First-principles data

Formula, Space group, Case, Theory, Remark, Result
La6UO12, R-3, +1.5% biaxial strain in the (0001) plane, LDA+SOC, -, calculated minimum direct energy gap 1.935 eV
C4H9N, No. 14, sheared by +2.25% between the [100] and [010] axes, r²SCAN+rVV10, doubtful: the cell may not be fully relaxed, effective mass of electrons 1.26 m₀